Calculated properties

r2SCAN+D3(BJ) predicts that Rh substituting for W in 2H-WS2 (P63/mmc) (1 in 8) (remark: doubtful) has a net μ_spin per cell of 3 Bohr magnetons and a largest local magnetic moment (spin contribution) of 1.061 Bohr magnetons.

HSE06 hybrid DFT gives a (100)-oriented CSi2Sn surface (No. 42) (12.8 Å film) a calculated direct band gap of 1.292 eV.

GGA-PBEsol predicts that AgTa8 (No. 139) has an average DOS within approximately ±0.2 eV of the Fermi level of 0.880 states/eV per atom, a GH of 64.84 GPa, a modulus of elasticity (Hill average) of 175.7 GPa, a C11 of 253.7 GPa, a C12 of 187.3 GPa and a C13 of 164.4 GPa.

optB86b-vdW gives MgSn2Y (No. 123) an average DOS within approximately ±0.4 eV of the Fermi level of 0.500 states/eV per atom.

r2SCAN meta-GGA gives a (10-10)-oriented AuRhSn2 surface (No. 164) (10.8 Å film) an average nearest-neighbour interatomic distance of 2.669 Å, a separation of the film's two opposite outermost atomic planes of 9.295 Å and a minimum atomic pair distance r_min of 2.598 Å.

r2SCAN+D3(BJ) predicts that W substituting for Mo in SnMoO4 (I41md) (1 in 4) (remark: not the ground state; doubtful: the average over energy may be far from the value at the Fermi level itself, and can even change the other way) has an average DOS within approximately ±0.4 eV of the Fermi level of 0.124 states/eV per atom.

GGA-PBEsol gives bismuth substituting for tungsten (next to 4 Mo and 4 W) in Mo2TaW3 (No. 123) (1 in 12) an average DOS within approximately ±0.4 eV of the Fermi level of 0.567 states/eV per atom.

HISS predicts that a (100)-oriented GaIn2PSb2 surface (No. 119) (4.4 Å film) has an EA of 3.72 eV.

r2SCAN+SOC predicts that lead substituting for titanium in AlB2-type titanium diboride (No. 191) (1 in 8) has an average DOS within approximately ±0.4 eV of the Fermi level of 0.215 states/eV per atom.

GGA-PBEsol gives the (11-20) face of Ti2N (dititanium nitride) (No. 162) (10.2 Å film) a specific surface energy of 2.85 J m-2.

PET-OMAD-S (machine-learned potential) gives Hg2Mg4SSe5 (No. 8) a GH of 12.88 GPa, a modulus of elasticity (Hill average) of 35.44 GPa, a highest Gamma-point phonon wavenumber of the calculated cell of 333.2 1/cm, a ν (Hill average) of 0.376, a polycrystalline longitudinal elastic wave velocity vl of 3.651 km s⁻¹ and an isotropic aggregate VS of 1.629 km s⁻¹.

GGA-PBEsol gives In substituting for Cd (site 2 of 2) in Cd3ZnSe4 (Amm2) (1 in 12) a calculated maximum bandgap in the neighbourhood of the Fermi energy of 0.410 eV and a calculated HOMO-LUMO energy gap ΔEHL of 0.000 eV.

r2SCAN meta-GGA predicts that neutral interstitial carbon in MgNi (No. 194) (36-atom cell) has a largest displacement of a host atom of 0.414 Å.

HSE06 hybrid DFT predicts that a (100)-oriented AsScSr surface (No. 129) (10.6 Å film) has an average DOS within approximately ±0.2 eV of the Fermi level of 0.544 states/eV per atom.

r2SCAN meta-GGA gives platinum substituting for silver in Ag2LaY (No. 225) (1 in 16) an a of 7.435 Å, an average nearest-neighbor distance at the 8-coordinate dopant site of 3.107 Å and a volume change per atom of -0.764 %.

r2SCAN meta-GGA gives Ta3W8Zr (No. 156) a D_calc of 16.53 g/cc, an average nearest-neighbour interatomic distance of 2.765 Å, an a of 5.310 Å, a c-axis length of 8.658 Å, an average bond length from Ta to its 16 closest atoms of 3.140 Å and an average bond length from Zr to its 16 closest atoms of 3.154 Å.